DFT results

PET-OMat-S (machine-learned potential) gives Al4BN4P (Cm) (remark: doubtful: the cell and its end members may not have kept one structure) an energy of mixing from B5N4P and Al5N4P in the Imm2 structure of 177.1 meV/atom.